We ran r²SCAN on BCu3O5 (P21/c) and found that its electron m* at 32° relative to [101] is 0.55 m_0, its effective electron mass in the b direction is 0.90 m_0 and its electron m* at 21° relative to [10−1] is 32 m_0. We ran r2SCAN+rVV10 on K2S4Si (C2/m) and found that its CB effective mass me* at 13° from the a* direction is 0.97 m_0, its effective electron mass in the b direction is 1.1 m_0 and its effective mass mn* for electrons 13° away from the c axis is 3.3 m_0. When C16H16N2O10Zn (P1) is calculated with r2SCAN+rVV10, the electron m* at 8° relative to [1−11] is 2.4 m_0, the CB effective mass me* at 19° from the a* direction is 3.4 m_0 and the electron m* at 3° relative to [011] is 4.8 m_0. We ran r2SCAN+rVV10 on Cs3SbSe4 (Pnma) and found that its effective electron mass in the b direction is 0.45 m_0, its me* along c is 1.1 m_0 and its electron mass parallel to the a-axis is 1.2 m_0. We ran r2SCAN+rVV10 on C9H11AlO2S (P-1) and found that its electron m* at 17° relative to [110] is 2.5 m_0, its electron effective mass in a direction tilted 22 degrees from the a axis is 5.1 m_0 and its electron m* at 19° relative to the a–b plane normal is 7.3 m_0. When Ag2HgCl4 (I-4) is calculated with r2SCAN+rVV10, the in-plane electron effective mass m*ab is 0.30 m_0 and the me* along c is 0.41 m_0. We ran r2SCAN+rVV10 on Na8SSb2 (C2/m) and found that its effective mass mn* for electrons 5° away from the c axis is 0.14 m_0, its CB effective mass me* at 5° from the a* direction is 0.17 m_0 and its effective electron mass in the b direction is 0.18 m_0. When BaBr2CEuN2 (Cm) is calculated with r²SCAN, the effective electron mass in the b direction is 0.40 m_0, the electron m* at 18° relative to the a–b plane normal is 0.46 m_0 and the electron effective mass in a direction tilted 18 degrees from the a axis is 0.75 m_0. We ran r2SCAN+rVV10 on AsP3 (Cm) and found that its effective electron mass in the b direction is 0.20 m_0, its effective mass mn* for electrons 2° away from the c axis is 0.23 m_0 and its CB effective mass me* at 2° from the a* direction is 0.54 m_0. We ran r2SCAN+rVV10 on SmDyBr3 (C2/m) and found that its effective electron mass in the b direction is 0.95 m_0, its me* along c is 1.6 m_0 and its effective electron mass along a* is 28 m_0. When Li2N4ReSc (I212121) is calculated with r²SCAN, the me* along c is 0.85 m_0, the electron mass parallel to the a-axis is 1.6 m_0 and the effective electron mass in the b direction is 2.1 m_0. When Ba2O3Sr (P-3m1) is calculated with r²SCAN, the in-plane electron effective mass m*ab is 0.51 m_0 and the me* along c is 0.58 m_0. We ran r²SCAN on H2Mg3NaO12P3 (C2/c) and found that its electron effective mass in a direction tilted 11 degrees from the a axis is 0.45 m_0, its effective electron mass in the b direction is 0.48 m_0 and its electron m* at 11° relative to the a–b plane normal is 0.51 m_0. When AgF6InK (C2) is calculated with r²SCAN, the effective electron mass in the b direction is 18 m_0 and the electron m* at 8° relative to [101] is 19 m_0. When Pb3O2(SO4) (Cmcm) is calculated with r2SCAN+rVV10, the electron mass parallel to the a-axis is 0.58 m_0, the me* along c is 0.77 m_0 and the effective electron mass in the b direction is 1.8 m_0. We ran r²SCAN on MgMnN2 (R-3m) and found that its in-plane electron effective mass m*ab is 1.3 m_0 and its me* along c is 6.4 m_0. We ran r²SCAN on CsO6TlV2 (C2/c) and found that its effective electron mass in the b direction is 5.0 m_0, its electron effective mass in a direction tilted 25 degrees from the a axis is 5.1 m_0 and its electron m* at 25° relative to the a–b plane normal is 6.5 m_0. We ran r²SCAN on Cs2H6HgZn2 (P-1) and found that its electron m* at 4° relative to [011] is 0.34 m_0, its electron m* at 21° relative to [01−1] is 1.4 m_0 and its CB effective mass me* at 21° from the a* direction is 1.4 m_0. When Dy3S8SmTl4 (R-3m) is calculated with r2SCAN+rVV10, the in-plane electron effective mass m*ab is 1.3 m_0 and the me* along c is 0.75 m_0. We ran r2SCAN+rVV10 on ordered Mg0.75Zn0.25Br2 (R-3m) and found that its in-plane electron effective mass m*ab is 0.38 m_0 and its me* along c is 0.54 m_0. We ran r2SCAN+rVV10 on ErTmAg2Te4 (Cmm2) and found that its me* along c is 0.28 m_0, its effective electron mass in the b direction is 0.76 m_0 and its electron mass parallel to the a-axis is 1.1 m_0. We ran r2SCAN+rVV10 on Tl3La2TmS6 (C2/m) and found that its CB effective mass me* at 7° from the a* direction is 0.60 m_0, its effective electron mass in the b direction is 0.82 m_0 and its effective mass mn* for electrons 7° away from the c axis is 1.7 m_0. When BaCsO4V (Pnma) is calculated with r²SCAN, the electron mass parallel to the a-axis is 5.2 m_0, the me* along c is 12 m_0 and the effective electron mass in the b direction is 20 m_0. When KO8S2Sc (C2/m) is calculated with r²SCAN, the effective electron mass in the b direction is 1.4 m_0 and the electron mass parallel to the a-axis is 9.5 m_0. When Ge2O7SnZr (C2) is calculated with r²SCAN, the electron m* at 3° relative to the a–b plane normal is 1.4 m_0, the electron effective mass in a direction tilted 3 degrees from the a axis is 2.0 m_0 and the effective electron mass in the b direction is 3.2 m_0. We ran r2SCAN+U+rVV10 on Cl6CrGeTl (P312) and found that its in-plane electron effective mass m*ab is 5.8 m_0 and its me* along c is 4.7 m_0. We ran r2SCAN+rVV10 on Cs4FeSe4 (P42/nmc) and found that its in-plane electron effective mass m*ab is 4.7 m_0 and its me* along c is 1.9 m_0. When C6H4N10S2Zn (C2/c) is calculated with r2SCAN+rVV10, the CB effective mass me* at 7° from the a* direction is 3.1 m_0, the effective electron mass in the b direction is 3.8 m_0 and the effective mass mn* for electrons 7° away from the c axis is 5.5 m_0. When KMoO8S2 (P-3) is calculated with r2SCAN+U, the in-plane electron effective mass m*ab is 6.3 m_0. When AcFrPo2 (R-3m) is calculated with r2SCAN+rVV10, the in-plane electron effective mass m*ab is 0.43 m_0 and the me* along c is 0.58 m_0. We ran r2SCAN+U on strontium cobaltate (C2221) and found that its effective electron mass in the b direction is 2.0 m_0, its electron mass parallel to the a-axis is 2.2 m_0 and its me* along c is 8.4 m_0. We ran r2SCAN+rVV10 on Li3IBr2 (Cc) and found that its electron effective mass in a direction tilted 10 degrees from the a axis is 0.39 m_0 and its me* perpendicular to that axis is 0.40 m_0.